r2SCAN+U predicts that Na2YMnO4 (space group C2/c) has a computed smallest direct gap of 2.51 eV.